We ran GGA-PBEsol on the (11-20) surface of AgAl (P-6m2) (10.2 Å film) and found that its calculated bandgap energy is 0.00 eV. We ran SCAN on indium aluminum gallium telluride (In₅AlGa₂Te₈) (C2, No. 5) (remark: doubtful: the gap is so narrow that the bands may be crossed or inverted) and found that its calculated bandgap energy is 0.03 eV.